Relaxed structures from a DFT study of Rh on Pd's site at the 1/2⟨110⟩ edge dislocation in Pd (Fm-3m)

They can include metastable forms and reference structures, such as a clean host or a free molecule. Learned potentials proposed many of the starting structures, and made any amorphous part.

The defect in the dipole's cell (Pd743Rh), relaxed in PBEsol with the first 502 atoms held:
744
Lattice="42.7653 0 0 0.0709 26.8455 2.3746 0 0 9.4982" pbc="T T T"
Pd 19.952 1.072 0.744
Pd 17.099 1.223 0.717
Pd 42.672 1.163 0.729
Pd 2.759 1.301 0.702
Pd 5.615 1.403 0.681
Pd 8.49 1.445 0.675
Pd 11.375 1.429 0.677
Pd 14.242 1.353 0.69
Pd 28.56 7.422 0.691
Pd 31.296 7.415 0.692
Pd 34.032 7.45 0.688
Pd 25.825 7.469 0.686
Pd 36.768 7.527 0.678
Pd 23.094 7.56 0.677
Pd 17.703 7.836 0.699
Pd 2.09 7.926 0.721
Pd 25.638 0.809 0.789
Pd 22.799 0.926 0.769
Pd 15.075 7.994 0.783
Pd 4.701 8.055 0.832
Pd 12.482 8.064 0.921
Pd 9.889 8.043 1.013
Pd 7.291 8.064 0.969
Pd 1.243 3.424 1.444
Pd 15.761 3.484 1.424
Pd 4.111 3.552 1.403
Pd 7.01 3.616 1.367
Pd 9.948 3.619 1.358
Pd 12.875 3.589 1.381
Pd 29.904 2.946 1.537
Pd 27.099 2.981 1.532
Pd 32.707 2.965 1.535
Pd 35.514 3.035 1.523
Pd 24.288 3.066 1.517
Pd 38.33 3.146 1.502
Pd 21.464 3.19 1.493
Pd 18.623 3.336 1.463
Pd 41.16 3.28 1.475
Pd 27.237 9.691 1.487
Pd 24.538 9.759 1.493
Pd 21.853 9.876 1.502
Pd 19.187 10.027 1.525
Pd 40.721 9.968 1.505
Pd 0.616 10.122 1.538
Pd 16.535 10.191 1.566
Pd 3.267 10.27 1.586
Pd 5.924 10.349 1.65
Pd 13.882 10.313 1.624
Pd 22.004 16.691 1.582
Pd 19.348 16.853 1.617
Pd 16.674 16.993 1.633
Pd 3.171 17.056 1.639
Pd 5.872 17.128 1.643
Pd 11.281 17.143 1.644
Pd 13.982 17.092 1.639
Pd 8.577 17.154 1.645
Pd 11.226 10.348 1.686
Pd 8.577 10.352 1.699
Pd 8.475 5.786 1.98
Pd 11.438 5.781 2
Pd 14.426 5.729 2.107
Pd 5.493 5.775 2.059
Pd 39.642 5.413 2.242
Pd 20.17 5.457 2.229
Pd 42.453 5.544 2.21
Pd 17.334 5.599 2.187
Pd 2.546 5.68 2.16
Pd 25.754 5.236 2.28
Pd 28.529 5.183 2.29
Pd 31.3 5.176 2.292
Pd 34.073 5.216 2.284
Pd 22.97 5.331 2.259
Pd 36.852 5.298 2.267
Pd 23.247 12.076 2.317
Pd 20.579 12.222 2.337
Pd 4.317 26.004 2.342
Pd 12.827 26.043 2.337
Pd 7.152 26.075 2.332
Pd 9.99 26.089 2.332
Pd 17.918 12.384 2.362
Pd 1.894 12.47 2.375
Pd 15.253 12.525 2.39
Pd 4.564 12.58 2.404
Pd 7.238 12.622 2.434
Pd 9.909 12.623 2.443
Pd 12.581 12.602 2.422
Pd 20.831 19.043 2.447
Pd 4.473 19.346 2.444
Pd 15.414 19.299 2.449
Pd 7.209 19.397 2.438
Pd 9.945 19.406 2.438
Pd 12.681 19.374 2.441
Pd 24.215 25.512 2.43
Pd 21.361 25.654 2.402
Pd 18.509 25.806 2.376
Pd 1.48 25.888 2.362
Pd 15.665 25.943 2.352
Pd 18.136 19.185 2.457
Pd 9.933 1.444 3.05
Pd 21.734 7.62 3.048
Pd 38.132 7.58 3.047
Pd 40.849 7.706 3.042
Pd 21.376 0.997 3.132
Pd 18.526 1.148 3.105
Pd 41.248 1.09 3.115
Pd 1.333 1.235 3.09
Pd 15.671 1.293 3.078
Pd 4.186 1.359 3.065
Pd 7.05 1.432 3.051
Pd 12.811 1.399 3.056
Pd 27.192 7.44 3.064
Pd 29.928 7.414 3.066
Pd 32.664 7.428 3.065
Pd 24.458 7.51 3.056
Pd 35.4 7.484 3.058
Pd 0.767 7.849 3.065
Pd 19.036 7.759 3.056
Pd 16.382 7.917 3.107
Pd 3.401 8 3.143
Pd 21.947 14.417 3.14
Pd 27.057 0.769 3.169
Pd 24.219 0.863 3.154
Pd 13.777 8.047 3.224
Pd 19.286 14.579 3.166
Pd 16.62 14.729 3.186
Pd 3.207 14.797 3.197
Pd 13.942 14.833 3.203
Pd 5.89 14.87 3.212
Pd 8.575 14.893 3.223
Pd 11.259 14.882 3.219
Pd 3.027 21.535 3.233
Pd 16.91 21.475 3.249
Pd 5.805 21.612 3.218
Pd 8.577 21.646 3.212
Pd 11.348 21.633 3.215
Pd 14.124 21.575 3.226
Pd 5.997 8.076 3.279
Pd 22.554 21.204 3.323
Pd 19.713 21.346 3.279
Pd 8.589 8.047 3.383
Pd 11.187 8.053 3.356
Pd 8.476 3.621 3.733
Pd 11.417 3.611 3.74
Pd 17.194 3.412 3.819
Pd 42.581 3.352 3.835
Pd 2.674 3.493 3.799
Pd 14.322 3.546 3.776
Pd 5.555 3.595 3.758
Pd 31.305 2.949 3.912
Pd 25.695 3.018 3.901
Pd 28.502 2.957 3.91
Pd 34.11 2.994 3.905
Pd 22.878 3.124 3.88
Pd 36.921 3.086 3.888
Pd 39.743 3.211 3.863
Pd 20.046 3.261 3.853
Pd 25.887 9.719 3.865
Pd 23.193 9.812 3.871
Pd 20.518 9.949 3.886
Pd 42.053 10.044 3.894
Pd 17.86 10.109 3.918
Pd 1.941 10.2 3.935
Pd 4.595 10.321 3.991
Pd 12.553 10.34 4.032
Pd 15.209 10.262 3.968
Pd 20.678 16.774 3.976
Pd 18.014 16.927 4.001
Pd 15.33 17.049 4.011
Pd 4.52 17.098 4.015
Pd 7.224 17.146 4.019
Pd 12.632 17.124 4.016
Pd 9.929 17.153 4.02
Pd 21.264 23.466 4.046
Pd 18.42 23.614 4.015
Pd 1.553 23.69 3.998
Pd 15.594 23.741 3.99
Pd 4.367 23.796 3.978
Pd 12.782 23.831 3.973
Pd 7.174 23.86 3.968
Pd 9.977 23.872 3.967
Pd 9.901 10.349 4.076
Pd 7.252 10.355 4.055
Pd 6.989 5.788 4.382
Pd 9.954 5.783 4.352
Pd 12.933 5.767 4.423
Pd 4.006 5.738 4.491
Pd 15.892 5.67 4.529
Pd 24.363 5.279 4.645
Pd 21.572 5.391 4.62
Pd 38.245 5.352 4.63
Pd 18.758 5.527 4.585
Pd 41.043 5.477 4.601
Pd 1.108 5.613 4.563
Pd 27.142 5.204 4.661
Pd 29.914 5.174 4.666
Pd 32.686 5.19 4.664
Pd 35.461 5.252 4.652
Pd 24.585 12.019 4.683
Pd 21.912 12.145 4.7
Pd 19.249 12.303 4.723
Pd 0.562 12.397 4.736
Pd 42.824 25.82 4.747
Pd 17.086 25.878 4.738
Pd 2.899 25.951 4.726
Pd 5.735 26.046 4.71
Pd 14.246 25.999 4.718
Pd 8.571 26.089 4.706
Pd 11.409 26.073 4.708
Pd 3.228 12.533 4.763
Pd 16.587 12.46 4.75
Pd 5.901 12.609 4.794
Pd 8.574 12.625 4.817
Pd 11.244 12.617 4.81
Pd 13.917 12.572 4.78
Pd 22.162 18.965 4.8
Pd 19.489 19.117 4.83
Pd 16.778 19.246 4.829
Pd 3.105 19.305 4.824
Pd 14.048 19.342 4.819
Pd 5.841 19.377 4.815
Pd 8.577 19.406 4.812
Pd 11.313 19.395 4.813
Pd 22.787 25.58 4.791
Pd 19.934 25.73 4.764
Pd 5.615 1.403 5.43
Pd 8.49 1.445 5.424
Pd 11.375 1.429 5.426
Pd 14.242 1.353 5.44
Pd 28.56 7.422 5.44
Pd 31.296 7.415 5.441
Pd 34.032 7.45 5.437
Pd 25.825 7.469 5.435
Pd 36.768 7.527 5.427
Pd 23.094 7.56 5.426
Pd 39.493 7.641 5.417
Pd 20.381 7.686 5.423
Pd 17.703 7.836 5.448
Pd 42.196 7.776 5.423
Pd 25.638 0.809 5.538
Pd 22.799 0.926 5.518
Pd 19.952 1.072 5.493
Pd 17.099 1.223 5.466
Pd 42.672 1.163 5.478
Pd 2.759 1.301 5.452
Pd 2.09 7.926 5.47
Pd 15.075 7.994 5.532
Pd 23.279 14.343 5.501
Pd 20.617 14.498 5.528
Pd 4.701 8.055 5.581
Pd 1.869 14.739 5.564
Pd 17.954 14.658 5.551
Pd 4.548 14.841 5.579
Pd 15.282 14.788 5.569
Pd 7.233 14.886 5.593
Pd 9.917 14.891 5.597
Pd 12.601 14.864 5.586
Pd 18.308 21.413 5.638
Pd 15.515 21.529 5.611
Pd 4.417 21.579 5.599
Pd 7.191 21.635 5.588
Pd 9.963 21.645 5.587
Pd 12.735 21.609 5.594
Pd 7.291 8.064 5.718
Pd 12.482 8.064 5.67
Pd 21.126 21.276 5.673
Pd 9.889 8.043 5.763
Pd 7.01 3.616 6.116
Pd 9.948 3.619 6.107
Pd 12.875 3.589 6.13
Pd 21.464 3.19 6.242
Pd 18.623 3.336 6.212
Pd 41.16 3.28 6.225
Pd 1.243 3.424 6.193
Pd 15.761 3.484 6.173
Pd 4.111 3.552 6.153
Pd 27.237 9.691 6.236
Pd 24.538 9.759 6.242
Pd 29.904 2.946 6.286
Pd 27.099 2.981 6.281
Pd 32.707 2.965 6.284
Pd 35.514 3.035 6.272
Pd 24.288 3.066 6.266
Pd 38.33 3.146 6.251
Pd 21.853 9.876 6.251
Pd 19.187 10.027 6.274
Pd 40.721 9.968 6.254
Pd 0.616 10.122 6.287
Pd 16.535 10.191 6.316
Pd 3.267 10.27 6.336
Pd 22.004 16.691 6.331
Pd 5.771 23.834 6.346
Pd 8.575 23.873 6.341
Pd 11.379 23.858 6.343
Pd 5.924 10.349 6.399
Pd 11.226 10.348 6.435
Pd 13.882 10.313 6.373
Pd 8.577 10.352 6.448
Pd 19.348 16.853 6.366
Pd 16.674 16.993 6.382
Pd 3.171 17.056 6.388
Pd 5.872 17.128 6.392
Pd 11.281 17.143 6.393
Pd 13.982 17.092 6.388
Pd 8.577 17.154 6.395
Pd 22.693 23.391 6.439
Pd 19.839 23.541 6.404
Pd 2.961 23.748 6.362
Pd 17.005 23.681 6.376
Pd 14.187 23.792 6.355
Pd 8.475 5.786 6.729
Pd 11.438 5.781 6.749
Pd 5.493 5.775 6.808
Pd 17.334 5.599 6.937
Pd 2.546 5.68 6.909
Pd 14.426 5.729 6.856
Pd 25.754 5.236 7.029
Pd 28.529 5.183 7.039
Pd 31.3 5.176 7.041
Pd 34.073 5.216 7.034
Pd 22.97 5.331 7.008
Pd 36.852 5.298 7.016
Pd 39.642 5.413 6.991
Pd 20.17 5.457 6.978
Pd 42.453 5.544 6.959
Pd 23.247 12.076 7.066
Pd 20.579 12.222 7.086
Pd 17.918 12.384 7.111
Pd 1.894 12.47 7.124
Pd 15.253 12.525 7.139
Pd 18.509 25.806 7.125
Pd 1.48 25.888 7.111
Pd 15.665 25.943 7.102
Pd 4.317 26.004 7.091
Pd 12.827 26.043 7.086
Pd 7.152 26.075 7.082
Pd 9.99 26.089 7.081
Pd 4.564 12.58 7.153
Pd 7.238 12.622 7.183
Pd 9.909 12.623 7.192
Pd 12.581 12.602 7.171
Pd 20.831 19.043 7.196
Pd 18.136 19.185 7.206
Pd 4.473 19.346 7.193
Pd 15.414 19.299 7.198
Pd 7.209 19.397 7.187
Pd 9.945 19.406 7.187
Pd 12.681 19.374 7.19
Pd 24.215 25.512 7.179
Pd 21.361 25.654 7.152
Pd 1.333 1.235 7.839
Pd 15.671 1.293 7.827
Pd 4.186 1.359 7.814
Pd 7.05 1.432 7.799
Pd 9.933 1.444 7.799
Pd 12.811 1.399 7.805
Pd 27.192 7.44 7.813
Pd 29.928 7.414 7.815
Pd 32.664 7.428 7.814
Pd 24.458 7.51 7.805
Pd 35.4 7.484 7.807
Pd 21.734 7.62 7.797
Pd 38.132 7.58 7.796
Pd 40.849 7.706 7.791
Pd 0.767 7.849 7.814
Pd 19.036 7.759 7.804
Pd 27.057 0.769 7.918
Pd 24.219 0.863 7.903
Pd 21.376 0.997 7.88
Pd 18.526 1.148 7.854
Pd 41.248 1.09 7.864
Pd 16.382 7.917 7.856
Pd 3.401 8 7.892
Pd 21.947 14.417 7.889
Pd 19.286 14.579 7.915
Pd 16.62 14.729 7.935
Pd 3.207 14.797 7.946
Pd 13.777 8.047 7.973
Pd 5.997 8.076 8.028
Pd 13.942 14.833 7.953
Pd 5.89 14.87 7.961
Pd 8.575 14.893 7.972
Pd 11.259 14.883 7.968
Pd 19.713 21.346 8.029
Pd 3.027 21.535 7.982
Pd 16.91 21.475 7.998
Pd 5.805 21.612 7.967
Pd 8.577 21.646 7.961
Pd 11.348 21.633 7.964
Pd 14.124 21.575 7.975
Pd 8.589 8.047 8.132
Pd 11.187 8.053 8.105
Pd 22.554 21.204 8.073
Pd 2.674 3.493 8.548
Pd 14.322 3.546 8.525
Pd 5.555 3.595 8.507
Pd 8.476 3.621 8.482
Pd 11.417 3.611 8.489
Pd 22.878 3.124 8.629
Pd 36.921 3.086 8.637
Pd 39.743 3.211 8.612
Pd 20.046 3.261 8.602
Pd 17.194 3.412 8.568
Pd 42.581 3.352 8.584
Pd 25.887 9.719 8.614
Pd 23.193 9.812 8.62
Pd 20.518 9.949 8.635
Pd 42.053 10.044 8.642
Pd 31.305 2.949 8.66
Pd 25.695 3.018 8.65
Pd 28.502 2.957 8.659
Pd 34.11 2.994 8.654
Pd 17.86 10.109 8.667
Pd 1.941 10.2 8.684
Pd 4.595 10.321 8.74
Pd 15.209 10.262 8.717
Pd 20.678 16.774 8.725
Pd 18.014 16.927 8.75
Pd 1.553 23.69 8.748
Pd 15.594 23.741 8.739
Pd 4.367 23.796 8.727
Pd 12.782 23.831 8.722
Pd 7.174 23.86 8.717
Pd 9.977 23.872 8.716
Pd 9.901 10.349 8.825
Pd 12.553 10.34 8.781
Pd 7.252 10.355 8.804
Pd 15.33 17.049 8.76
Pd 4.52 17.098 8.764
Pd 7.224 17.146 8.768
Pd 12.632 17.124 8.765
Pd 9.929 17.153 8.769
Pd 21.264 23.466 8.795
Pd 18.42 23.614 8.764
Pd 6.989 5.788 9.131
Pd 9.954 5.783 9.101
Pd 4.006 5.738 9.24
Pd 12.933 5.767 9.172
Pd 18.758 5.527 9.334
Pd 1.108 5.613 9.312
Pd 15.892 5.67 9.278
Pd 27.142 5.204 9.41
Pd 29.914 5.174 9.415
Pd 32.686 5.19 9.413
Pd 24.363 5.279 9.394
Pd 35.461 5.252 9.401
Pd 21.572 5.391 9.368
Pd 38.245 5.352 9.379
Pd 41.043 5.477 9.35
Pd 24.585 12.02 9.431
Pd 21.912 12.145 9.449
Pd 19.249 12.303 9.472
Pd 0.562 12.397 9.485
Pd 3.228 12.533 9.512
Pd 16.587 12.46 9.499
Pd 5.901 12.609 9.543
Pd 13.917 12.572 9.529
Pd 22.162 18.965 9.549
Pd 22.787 25.58 9.54
Pd 19.934 25.73 9.513
Pd 42.824 25.82 9.496
Pd 17.086 25.878 9.487
Pd 2.899 25.951 9.474
Pd 5.735 26.046 9.459
Pd 14.246 25.999 9.467
Pd 8.571 26.089 9.455
Pd 11.409 26.073 9.457
Pd 8.574 12.625 9.566
Pd 11.244 12.617 9.559
Pd 19.489 19.117 9.579
Pd 16.778 19.246 9.578
Pd 3.105 19.305 9.573
Pd 14.048 19.342 9.568
Pd 5.841 19.377 9.564
Pd 8.577 19.406 9.561
Pd 11.313 19.395 9.562
Pd 39.493 7.641 10.166
Pd 20.381 7.686 10.172
Pd 42.196 7.776 10.172
Pd 23.279 14.343 10.25
Pd 20.617 14.498 10.277
Pd 1.869 14.739 10.313
Pd 17.954 14.658 10.3
Pd 4.548 14.841 10.328
Pd 15.282 14.788 10.318
Pd 7.233 14.886 10.342
Pd 9.917 14.891 10.346
Pd 12.601 14.864 10.335
Pd 4.417 21.579 10.348
Pd 7.191 21.635 10.337
Pd 9.963 21.645 10.336
Pd 12.735 21.609 10.343
Pd 21.126 21.276 10.422
Pd 18.308 21.413 10.386
Pd 15.515 21.529 10.36
Pd 2.961 23.748 11.111
Pd 17.005 23.681 11.125
Pd 5.771 23.834 11.095
Pd 14.187 23.792 11.104
Pd 8.575 23.873 11.09
Pd 11.379 23.858 11.092
Pd 22.693 23.391 11.188
Pd 19.839 23.541 11.153
Pd 28.477 0.741 0.797
Pd 31.315 0.731 0.798
Pd 34.149 0.781 0.792
Pd 36.985 0.884 0.775
Pd 39.826 1.019 0.752
Pd 29.941 9.666 1.484
Pd 32.646 9.679 1.486
Pd 35.35 9.733 1.488
Pd 38.043 9.834 1.492
Pd 24.655 16.544 1.532
Pd 27.312 16.477 1.47
Pd 32.613 16.473 1.462
Pd 35.266 16.529 1.521
Pd 37.922 16.646 1.574
Pd 40.576 16.797 1.612
Pd 0.482 16.94 1.632
Pd 28.68 18.769 2.146
Pd 31.289 18.773 2.136
Rh 33.862 18.716 2.245
Pd 28.609 11.935 2.285
Pd 31.292 11.93 2.283
Pd 25.925 11.978 2.3
Pd 33.978 11.958 2.293
Pd 36.66 12.041 2.307
Pd 39.333 12.168 2.324
Pd 41.996 12.32 2.348
Pd 26.083 18.766 2.269
Pd 23.479 18.884 2.389
Pd 36.441 18.85 2.369
Pd 39.091 18.992 2.44
Pd 35.701 25.472 2.435
Pd 38.556 25.605 2.408
Pd 41.403 25.748 2.384
Pd 41.787 19.131 2.459
Pd 1.741 19.253 2.454
Pd 27.079 25.412 2.45
Pd 29.962 25.371 2.454
Pd 32.84 25.388 2.454
Pd 38.404 0.949 3.138
Pd 27.286 14.213 3.081
Pd 29.956 14.196 3.063
Pd 32.627 14.2 3.074
Pd 24.613 14.282 3.112
Pd 35.301 14.254 3.102
Pd 37.971 14.369 3.132
Pd 29.897 0.729 3.173
Pd 32.733 0.75 3.171
Pd 35.567 0.828 3.159
Pd 40.634 14.52 3.158
Pd 0.533 14.671 3.18
Pd 37.354 21.159 3.33
Pd 40.199 21.293 3.284
Pd 0.24 21.423 3.256
Pd 34.407 21.015 3.411
Pd 25.475 21.08 3.413
Pd 28.464 21.038 3.517
Pd 31.416 21.037 3.528
Pd 28.637 16.471 3.819
Pd 31.282 16.466 3.814
Pd 28.589 9.674 3.86
Pd 31.294 9.668 3.859
Pd 33.999 9.7 3.862
Pd 36.698 9.778 3.864
Pd 39.385 9.897 3.871
Pd 25.983 16.498 3.876
Pd 33.936 16.481 3.857
Pd 23.329 16.611 3.934
Pd 36.597 16.567 3.922
Pd 39.248 16.719 3.969
Pd 41.91 16.87 3.999
Pd 1.824 17.002 4.011
Pd 41.491 23.558 4.022
Pd 27.019 23.224 4.13
Pd 32.893 23.197 4.134
Pd 24.128 23.321 4.086
Pd 35.773 23.269 4.087
Pd 38.646 23.416 4.051
Pd 29.951 23.202 4.151
Pd 29.97 18.778 4.497
Pd 32.569 18.757 4.535
Pd 27.377 18.757 4.573
Pd 29.951 11.928 4.657
Pd 32.635 11.938 4.662
Pd 27.267 11.951 4.666
Pd 35.32 11.992 4.675
Pd 37.998 12.098 4.69
Pd 40.665 12.243 4.71
Pd 24.784 18.811 4.711
Pd 35.151 18.768 4.678
Pd 37.768 18.915 4.786
Pd 40.435 19.063 4.827
Pd 0.377 19.195 4.833
Pd 28.517 25.386 4.829
Pd 31.405 25.374 4.831
Pd 34.274 25.422 4.82
Pd 25.646 25.455 4.817
Pd 37.126 25.533 4.794
Pd 39.979 25.675 4.769
Pd 28.622 14.201 5.444
Pd 31.292 14.196 5.44
Pd 28.477 0.741 5.546
Pd 31.315 0.731 5.548
Pd 34.15 0.783 5.542
Pd 36.985 0.885 5.524
Pd 39.826 1.019 5.501
Pd 25.949 14.239 5.471
Pd 33.965 14.222 5.46
Pd 36.638 14.302 5.492
Pd 39.303 14.442 5.52
Pd 41.965 14.597 5.545
Pd 41.604 21.359 5.644
Pd 1.634 21.482 5.618
Pd 24.001 21.135 5.734
Pd 35.892 21.09 5.741
Pd 38.781 21.225 5.677
Pd 26.972 21.048 5.848
Pd 29.948 21.037 5.912
Pd 32.912 21.031 5.866
Pd 29.942 9.666 6.233
Pd 32.647 9.678 6.235
Pd 35.35 9.732 6.237
Pd 38.044 9.833 6.241
Pd 27.312 16.477 6.219
Pd 29.963 16.47 6.181
Pd 32.612 16.467 6.205
Pd 24.655 16.544 6.282
Pd 35.269 16.51 6.267
Pd 37.921 16.641 6.321
Pd 40.576 16.796 6.361
Pd 0.482 16.94 6.382
Pd 37.212 23.343 6.44
Pd 40.07 23.486 6.409
Pd 0.141 23.626 6.384
Pd 28.48 23.206 6.519
Pd 31.425 23.197 6.525
Pd 34.339 23.231 6.49
Pd 25.569 23.262 6.483
Pd 28.675 18.769 6.895
Pd 31.276 18.769 6.881
Pd 28.609 11.934 7.034
Pd 31.293 11.928 7.032
Pd 25.926 11.978 7.049
Pd 33.978 11.957 7.043
Pd 33.862 18.746 6.994
Pd 26.083 18.766 7.019
Pd 36.66 12.038 7.057
Pd 39.332 12.168 7.074
Pd 41.996 12.321 7.097
Pd 36.454 18.839 7.123
Pd 23.48 18.884 7.139
Pd 41.402 25.748 7.132
Pd 39.096 18.99 7.188
Pd 41.785 19.131 7.208
Pd 1.74 19.253 7.203
Pd 27.078 25.412 7.2
Pd 29.96 25.373 7.205
Pd 32.842 25.392 7.203
Pd 35.702 25.475 7.183
Pd 38.553 25.603 7.155
Pd 27.286 14.213 7.83
Pd 29.957 14.195 7.812
Pd 32.629 14.201 7.822
Pd 29.896 0.728 7.922
Pd 32.732 0.749 7.921
Pd 35.567 0.828 7.909
Pd 38.405 0.95 7.887
Pd 24.613 14.283 7.861
Pd 35.302 14.252 7.851
Pd 37.97 14.37 7.881
Pd 40.633 14.521 7.907
Pd 0.533 14.671 7.93
Pd 40.198 21.293 8.033
Pd 0.239 21.422 8.005
Pd 37.35 21.158 8.075
Pd 25.474 21.08 8.161
Pd 34.419 21.052 8.176
Pd 28.465 21.038 8.266
Pd 31.433 21.027 8.282
Pd 28.589 9.673 8.609
Pd 31.294 9.668 8.608
Pd 33.999 9.7 8.612
Pd 36.698 9.778 8.614
Pd 39.385 9.898 8.62
Pd 25.984 16.499 8.625
Pd 28.639 16.47 8.567
Pd 31.287 16.465 8.559
Pd 33.942 16.476 8.611
Pd 23.33 16.611 8.683
Pd 36.596 16.573 8.67
Pd 39.247 16.72 8.718
Pd 41.909 16.871 8.748
Pd 1.824 17.002 8.76
Pd 24.128 23.321 8.835
Pd 35.783 23.285 8.839
Pd 38.645 23.416 8.798
Pd 41.491 23.558 8.77
Pd 27.019 23.223 8.878
Pd 29.953 23.197 8.899
Pd 32.89 23.197 8.89
Pd 29.974 18.775 9.246
Pd 32.573 18.74 9.313
Pd 27.379 18.757 9.325
Pd 29.951 11.927 9.406
Pd 32.635 11.94 9.411
Pd 27.267 11.951 9.415
Pd 35.32 11.994 9.425
Pd 37.997 12.101 9.439
Pd 40.665 12.243 9.459
Pd 24.785 18.812 9.46
Pd 35.154 18.786 9.454
Pd 37.774 18.918 9.537
Pd 37.129 25.538 9.545
Pd 39.979 25.675 9.518
Pd 40.437 19.064 9.579
Pd 0.378 19.195 9.582
Pd 28.517 25.385 9.578
Pd 31.404 25.371 9.579
Pd 34.273 25.425 9.57
Pd 25.646 25.455 9.566
Pd 25.95 14.239 10.22
Pd 28.623 14.201 10.192
Pd 31.294 14.2 10.189
Pd 33.965 14.222 10.212
Pd 36.634 14.314 10.243
Pd 39.301 14.444 10.269
Pd 41.964 14.597 10.294
Pd 38.784 21.228 10.426
Pd 41.605 21.36 10.393
Pd 1.635 21.482 10.367
Pd 24.002 21.135 10.484
Pd 35.912 21.109 10.487
Pd 26.97 21.048 10.596
Pd 32.935 21.001 10.627
Pd 29.942 21.035 10.657
Pd 29.962 16.472 10.93
Pd 0.141 23.626 11.133
Pd 34.338 23.228 11.238
Pd 25.569 23.262 11.233
Pd 37.22 23.35 11.194
Pd 40.072 23.488 11.159
Pd 28.481 23.205 11.267
Pd 31.43 23.187 11.267
